low-density a-InGaZnO<sub>4</sub> (ρ = 4.75 g/cm³), Ga atom (bonded to 4 O at 1.81 to 1.91 Å) (the 3rd highest in coupling of 3 such), defect-free, melt-quenched sample 6
functional: LAK on r2SCAN geometries
remark: such values missed their lab check; a learned potential made the glass
⁷¹Ga quadrupole coupling C_Q (eQV_zz/h): -15.6 MHz

α-cristobalite SiO2(101) with 4.9 single silanols per nm², In atom (in C2H6In; bonded to 2 C, and to 2 O of the surface) of the adsorbed product of the step O-H* + InMe3 → O-InMe2* + CH4, coverage 0.61 per nm²
functional: r2SCAN ΔSCF on r2SCAN+rVV10 geometries
remark: not checked against measurements; the product may have lower forms
indium 3d5/2 core-electron binding energy relative to that of In bonded to 3 C in an isolated In(CH₃)₃ molecule: -0.03 eV
initial-state part of the In 3d5/2 shift (relative to In bonded to 3 C in gaseous InMe3): 0.57 eV
final-state (screening) part of the In 3d5/2 shift (relative to In bonded to 3 C in gaseous InMe3): -0.60 eV